Calculated properties

Compound	Symmetry	System	Theory	Remark	Result
gas-phase reaction AlCpMe2 → AlCpMe + Me	-	-	a collision-limit estimate on ωB97M-V//PBE0-D3(BJ)	not checked against measurements	log₁₀ of the upper-bound high-pressure-limit rate coefficient in s⁻¹ at 200 °C -18.8; log₁₀ of the upper-bound high-pressure-limit rate coefficient in s⁻¹ at 300 °C -12.3; log₁₀ of the upper-bound high-pressure-limit rate coefficient in s⁻¹ at 400 °C -7.8
Si vacancy near the interface of SiO2 on 4H-SiC(11-20)	-	4H-SiC side of interface 2, depth 3.8 Å, site with 4 C neighbors	HSE06	one site in one model; one charge is only metastable; this method missed its lab check	ε_vert(-3 → -4) − E_VBM of 4H-SiC 3.80 eV; lattice relaxation energy following the vertical -3 → -4 transition 0.43 eV; ε_vert(-4 → -3) − E_VBM of 4H-SiC 2.96 eV; lattice relaxation energy following the vertical -4 → -3 transition 0.40 eV; total mass-weighted displacement, -3/-4 0.9 amu^½ Å
Si	-	cobalt interstitial (Coᵢ), charge +1, spin 1, about Td symmetry, nucleus: Co with 10 Si at 2.42 to 2.74 Å, part of the defect and with the most spin	HSE06	not checked against measurements	CQ(⁵⁹Co) 0.00 MHz
reaction cyclo[C(CF3)CHC(CF3)OSiO]* → SiOC(CF3)(CHC(CF3)(O))* on Ir(211)	-	-	harmonic transition-state theory on optB88-vdW//rev-vdW-DF2	the same calculation in rev-vdW-DF2 missed its lab check on barriers	decadic logarithm of the forward rate coefficient in s⁻¹ at 200 °C 6.3; decadic logarithm of the forward rate coefficient in s⁻¹ at 300 °C 7.4; decadic logarithm of the forward rate coefficient in s⁻¹ at 400 °C 8.2; common logarithm of the rate constant of the back reaction in s⁻¹ at 300 °C 7.9
near-interface V_N in a pseudomorphic Al₀.₂₅Ga₀.₇₅N/GaN(0001) heterostructure	-	1.0 Å into the Al0.25Ga0.75N from interface 1, the Ga face, (0001), of GaN against Al0.25Ga0.75N, total charge +2, reaction: H in the N vacancy → the vacancy + H on a nearby anion	r²SCAN + harmonic transition-state theory	one path at one site in one model; the products have a lower arrangement; only H's modes are counted; no tunnelling; not checked against measurements	hydrogen-to-deuterium isotope effect on the backward reaction rate at 125 °C 4.1; hydrogen-to-deuterium isotope effect on the backward reaction rate at 400 °C 2.4
HfF₄(100) with a single HfF₄ unit added	-	reaction Hf* + 4 F* + SiCl4(g) → HfF3Cl(g) + SiFCl3(g) at the added Hf atom (originally bonded to 6 F), 1.52 nm² supercell	ωB97M-V//r²SCAN+rVV10	r2SCAN+rVV10 missed its lab check on which materials etch	overall reaction energy per removed atom 1.82 eV
gas-phase dissociative electron attachment e⁻ + TaCl3(OMe) → TaCl3 + OCH3⁻	-	-	B2GP-PLYP-D3(BJ)//ωB97X-D3(BJ)	not checked against measurements; a ground state's spin is unsure	Eth (thermochemical, 0 K) 3.13 eV
the gas-phase ligand exchange Ru(CH3)Cp(CO)2 + Si2H6 → RuHCp(CO)2 + CH3SiH2SiH3	-	-	ωB97X-D3(BJ)	-	Ru–C interatomic distance for the bond that reacts in the first reactant 2.12 Å; Ru–C Mayer bond order in the first reactant (reacting bond) 0.94; Hirshfeld charge of Ru in the first reactant 0.33 e; internuclear distance of the reacting Si–H bond in the second reactant 1.49 Å; Si–H Mayer bond order in the second reactant (reacting bond) 0.95; Hirshfeld charge of the reacting Si atom in the second reactant 0.2 e
amorphous In-Zn oxide (In:Zn = 2:1)	-	O vacancy (charge +1; the missing O was bonded to 1 In and 3 Zn; nearest metals Zn at 1.9 Å, Zn at 2.4 Å, In at 2.4 Å, Zn at 2.5 Å and In at 3.3 Å)	LAK on r²SCAN geometries	not checked against measurements; a learned potential made the glass; this form is never the stable one in HSE06	standard deviation σ of the entire In, Ga and H hyperfine pattern in ESR 422.4 mT; rms width of the whole ESR spectrum from In, Ga and H hyperfine coupling with the dominant nucleus omitted 8.3 mT; spin delocalization (participation ratio, fraction of the ~170-atom cell) 0.038
HOCl-induced Ge–Ge bond oxidation in a GeH₂(GeH₃)-GeH₃ cluster modeling elemental Ge under aqueous conditions	-	oxidation in a single elementary step, 1 molar etchant, 3 more waters included explicitly	ωB97M-V/C-PCM//B3LYP-D4	this method missed its lab check; the change with temperature is unreliable; B3LYP-D4 and ωB97M-V disagree, so the saddle may be misplaced; ωB97M-V's barriers for Ge and SiGe are far above those from measured etch rates	base-10 logarithm of the per-bond Eyring rate in s⁻¹ at 80 °C and an etchant concentration of 1 mol L⁻¹ -11.4
dissociation of adsorbed Al(CH₃CH(CH₂)CH₃)2(Cp) into adsorbed Al(CH₃CH(CH₂)CH₃)2 and adsorbed Cp on Al/Ir-terminated IrAl(110)	-	-	rev-vdW-DF2	this method puts whole depositions too far uphill	reaction energy for separately adsorbed reactants and products 0.00 eV
hexagonal BN	-	pair made of the hydrogen interstitial and magnesium incorporated on the boron sublattice (Hᵢ–Mg(B)), experimental lattice parameters, charge state 0, Cs symmetry	RPBE	-	H–N bond length at the defect 1.026 Å; H...N separation between the hydrogen of the defect and the closest acceptor it points towards 2.162 Å
amorphous InGaZnO₄ surface with an OH density of 6.9 nm⁻²	-	reaction O-H* + Ta(NtBu)(NEt2)3 → O-Ta(NtBu)(NEt2)2* + HNEt2 (first ligand exchange), 1.16 nm² supercell	r²SCAN+rVV10	not checked against measurements; includes a rearrangement after desorption; one patch of a glass that a learned potential made	energy cost of desorbing the gaseous product from the surface -0.05 eV
gaseous HfCl2(OH)2⁻	-	doublet, anion of: dichlorodihydroxohafnium	ωB97X-D3(BJ)	-	q_Hirshfeld(Hf) 0.40 e; Hirshfeld charge q(Cl) per atom -0.40 e; net Hirshfeld charge per coordinated OH group -0.30 e; Hirshfeld atomic spin population of hafnium 0.89; per-atom Cl Hirshfeld spin population 0.03; Hirshfeld spin per OH ligand 0.02
NiSi	#62	freestanding 0.47-nm-diameter nanowire oriented along the [001] direction, 8 atoms/cell, cell formula Ni₄Si₄	r2SCAN	not checked against measurements; magnetic here, unlike the bulk, perhaps spuriously	energy per atom relative to the bulk crystal at 0 K 1.368 eV per atom; effective surface energy γ_eff at 0 K (excess energy per nominal area) 2.15 J m⁻²
CH₃C(O)NCH(ads) → CH₃C(O)NC(ads) + H(ads) on the Co(0001) surface	-	-	rev-vdW-DF2	this method missed its lab check	activation energy (Ea) relative to the adsorbed reactant state 0.42 eV